Simulation summary

[r²SCAN] Th6Sn2As in P-62m, #189: density ρ = 10.36 g/cm³, E_compound − E_competing phases = 140 meV atom⁻¹, cohesive energy = 5.56 eV/atom, electronic density of states at the Fermi level N(E_F) = 1.03 per eV per atom
[r2SCAN+rVV10] SrSbSe2F in P4/nmm, #129: density ρ = 5.38 g/cm³, E_compound − E_competing phases = -2 meV atom⁻¹, cohesive energy = 4.12 eV/atom
[r²SCAN] TiTa2O6 in P-1, #2, nonmagnetic calculation: density ρ = 8.21 g/cm³, cohesive energy = 7.22 eV/atom, electronic density of states at the Fermi level N(E_F) = 0.234 per eV per atom
[r²SCAN] Zr3Co3Sb3H2 in P-62m, #189: density ρ = 8.35 g/cm³, E_compound − E_competing phases = 162 meV atom⁻¹, cohesive energy = 4.43 eV/atom, electronic density of states at the Fermi level N(E_F) = 0.29 per eV per atom
[r²SCAN] AgCdGaTe3 in C222, #21: density ρ = 5.79 g/cm³, E_compound − E_competing phases = 19 meV atom⁻¹, cohesive energy = 2.66 eV/atom
[r²SCAN] AgZn3GaS5 in P1, #1: density ρ = 4.36 g/cm³, E_compound − E_competing phases = 13 meV atom⁻¹, cohesive energy = 3.32 eV/atom
[r2SCAN+rVV10] Na2SiS3 in Cc: density ρ = 2.16 g/cm³, cohesive energy = 3.88 eV/atom
[r²SCAN] Mn2Fe5Al in P4/mmm, #123: density ρ = 7.09 g/cm³, E_compound − E_competing phases = 77 meV atom⁻¹, cohesive energy = 4.20 eV/atom, electronic density of states at the Fermi level N(E_F) = 0.45 per eV per atom
[r²SCAN] ZnBe2Te3 in Cc, #9: density ρ = 5.26 g/cm³, E_compound − E_competing phases = 9 meV atom⁻¹, cohesive energy = 3.13 eV/atom
[r2SCAN+rVV10] IrSbSe4 in P-1: density ρ = 7.38 g/cm³, E_compound − E_competing phases = 110 meV atom⁻¹, cohesive energy = 3.76 eV/atom
[r²SCAN] AuCu3-type YIn3 in Pm-3m: density ρ = 7.33 g/cm³, E_compound − E_competing phases = -96 meV atom⁻¹, cohesive energy = 3.36 eV/atom, electronic density of states at the Fermi level N(E_F) = 0.49 per eV per atom
[r2SCAN+rVV10] BaCu2SiS4 in I-42m, #121: density ρ = 4.27 g/cm³, cohesive energy = 4.50 eV/atom
[r2SCAN+rVV10] RbSn3As3 in Pnma, #62: density ρ = 5.28 g/cm³, E_compound − E_competing phases = -46 meV atom⁻¹, cohesive energy = 3.25 eV/atom
[r2SCAN+rVV10] sulvanite-type copper vanadium selenide: density ρ = 5.47 g/cm³, E_compound − E_competing phases = -100 meV atom⁻¹, cohesive energy = 4.07 eV/atom
[PBEsol] CaMn2Ge2 in I4/mmm, #139: density ρ = 5.88 g/cm³, E_compound − E_competing phases = 32 meV atom⁻¹, electronic density of states at the Fermi level N(E_F) = 0.40 per eV per atom
[r2SCAN+rVV10] half-Heusler ScAuSn: density ρ = 8.97 g/cm³, E_compound − E_competing phases = -158 meV atom⁻¹, cohesive energy = 4.69 eV/atom
[r²SCAN] Sr4TlSn3 in Pmm2, #25: density ρ = 5.36 g/cm³, E_compound − E_competing phases = -9 meV atom⁻¹, cohesive energy = 3.12 eV/atom, electronic density of states at the Fermi level N(E_F) = 0.26 per eV per atom
[r²SCAN] RbCuZrS3 in Cmcm, no spin: density ρ = 4.09 g/cm³, cohesive energy = 4.68 eV/atom
[r²SCAN] Ca2V2O7 (calcium pyrovanadate) in P-1, #2: density ρ = 3.38 g/cm³, E_compound − E_competing phases = -45 meV atom⁻¹, cohesive energy = 6.04 eV/atom
[r²SCAN] HfMoZn4 in F-43m: density ρ = 10.07 g/cm³, E_compound − E_competing phases = -26 meV atom⁻¹, cohesive energy = 3.18 eV/atom, electronic density of states at the Fermi level N(E_F) = 0.41 per eV per atom
[r²SCAN] TaBr4Cl in P-1: density ρ = 4.50 g/cm³, E_compound − E_competing phases = 4 meV atom⁻¹, cohesive energy = 3.59 eV/atom
[r²SCAN] LaCuOTe (lanthanum copper oxytelluride) in P4/nmm, #129: density ρ = 7.02 g/cm³, E_compound − E_competing phases = 9 meV atom⁻¹, cohesive energy = 5.32 eV/atom
[r²SCAN] RaSi2O5 in C2/c: density ρ = 4.71 g/cm³, E_compound − E_competing phases = -6 meV atom⁻¹, cohesive energy = 6.27 eV/atom
[r2SCAN+rVV10] BiSc3Te2 in P-3m1, #164: density ρ = 6.45 g/cm³, E_compound − E_competing phases = 54 meV atom⁻¹, cohesive energy = 4.52 eV/atom, electronic density of states at the Fermi level N(E_F) = 0.60 per eV per atom